Formula	Space group	Method	Average volume per atom [Å³/atom]
cubic Pr3Sn	Pm-3m	HSE06	30.9
Bi2SbSe4	Imma	HSE06	29.3